the first transition state in the aqueous cleavage of the Hf-O bond of Hf(OH)3-OHf(OH)3 (a cluster model of HfO2) by H3PO4, 4 further explicit waters, etchant at 1 mol/L, a path on which the metal first binds the new group; at this point: Hf-O forms | B3LYP-D4/C-PCM | Hf–O distance to the leaving group 2.113 Å | imaginary frequency magnitude 58 cm-1 | r(Hf–O, forming) 2.999 Å | entering group–reaction centre–leaving group angle 62 deg